{"formula": "CsInBr3", "sg": "Imm2", "case": "-4.5% biaxial strain in the (001) plane", "xc": "PBEsol", "frequency of the lowest Γ-point optical mode (negative values denote imaginary frequencies) [1/cm]": 17.36, "average electronic part of the relative permittivity": 3.242, "long-wavelength index of refraction (isotropic average)": 1.800}
{"formula": "MgGeSb2O8", "sg": "C2/m, monoclinic", "xc": "MACE-MPA-0+D3(BJ) (machine-learned potential)", "frequency of the lowest Γ-point optical mode (negative values denote imaginary frequencies) [1/cm]": 96.48}
{"formula": "CdHgZn2Se4", "sg": "R3m, rhombohedral", "xc": "SOGGA", "frequency of the lowest Γ-point optical mode (negative values denote imaginary frequencies) [1/cm]": 22.54}
{"formula": "δ-AuSn", "xc": "r2SCAN", "frequency of the lowest Γ-point optical mode (negative values denote imaginary frequencies) [1/cm]": 48.96, "basal-plane resistivity due to electron-phonon scattering at 300 K [μΩ-cm]": 10.78, "phonon contribution to the c-axis resistivity at 300 K [μΩ-cm]": 14.86, "dimensionless electron–phonon coupling λel-ph": 0.541, "electron mean free path (EMFP) at 300 K [nm]": 9.763, "lab value": "resistivity = 11.1 μΩ cm (298 K), resistivity = 8 μΩ cm (298 K)"}
{"formula": "Zr2CO", "sg": "R3m, rhombohedral", "xc": "PBEsol", "frequency of the lowest Γ-point optical mode (negative values denote imaginary frequencies) [1/cm]": 169.6, "basal-plane resistivity due to electron-phonon scattering at 300 K [μΩ-cm]": 22.75, "phonon contribution to the c-axis resistivity at 300 K [μΩ-cm]": 57.36, "dimensionless electron–phonon coupling λel-ph": 0.237, "electron mean free path (EMFP) at 300 K [nm]": 12.31}
{"formula": "RbK4AuP2", "sg": "R-3m", "xc": "MACE-MPA-0+D3(BJ) (machine-learned potential)", "frequency of the lowest Γ-point optical mode (negative values denote imaginary frequencies) [1/cm]": 45.25}
{"formula": "La2CoRh2Ni", "sg": "C2/m, monoclinic", "case": "+1.6% uniaxial strain along [010], other dimensions held", "xc": "MACE-MPA-0 (machine-learned potential)", "frequency of the lowest Γ-point optical mode (negative values denote imaginary frequencies) [1/cm]": 68.57}
{"formula": "SnGeSi6", "sg": "P-42m, tetragonal", "case": "+2.4% biaxial strain in the (001) plane, other dimensions held", "xc": "PBEsol", "frequency of the lowest Γ-point optical mode (negative values denote imaginary frequencies) [1/cm]": 83.07}
{"formula": "Sb2ZrO5", "sg": "Cmc21", "xc": "SevenNet-0 (machine-learned potential)", "frequency of the lowest Γ-point optical mode (negative values denote imaginary frequencies) [1/cm]": 44.32}
{"formula": "ScGaAl2N4", "sg": "P4mm, tetragonal", "case": "at 6 GPa", "xc": "PBEsol", "frequency of the lowest Γ-point optical mode (negative values denote imaginary frequencies) [1/cm]": 157.3, "direction-averaged lattice contribution to the thermal conductivity at 300 K [W/(m K)]": 11.64, "lattice thermal conductivity perpendicular to the c axis at 300 K [W/(m K)]": 12.94, "c-axis lattice thermal conductivity at 300 K [W/(m K)]": 9.042, "mean phonon thermal conductivity κph at 300 K, excluding phonon-isotope scattering [W/(m K)]": 11.66}
{"formula": "Cs2CuCl", "sg": "Cmcm, orthorhombic", "xc": "PET-MAD-S 1.6 (machine-learned potential)", "frequency of the lowest Γ-point optical mode (negative values denote imaginary frequencies) [1/cm]": 16.00}
{"formula": "ZrTiTe4", "sg": "P2/m, monoclinic", "case": "+1.2% biaxial strain in the (100) plane", "xc": "rVV10", "frequency of the lowest Γ-point optical mode (negative values denote imaginary frequencies) [1/cm]": 64.09}